* ordered Si1.5Ge0.5As2O (P1): HSE06 (remark: doubtful: it includes the strain energy of another functional's geometry) energy relative to the composition-weighted average of Si2As2O and Ge2As2O in their Cmc21 forms -2.801 meV/atom